Calculated properties

We ran GGA-PBE on Ir3 Nb3 Pt7 Ta7 [Pmm2, #25] and found that its magnetic moment is 0.00 Bohr magnetons per atom.